Computed values

## tetragonal AuMnNNi$_2$ in P4/mmm
r2SCAN meta-GGA results
volume: 12 Å³ per atom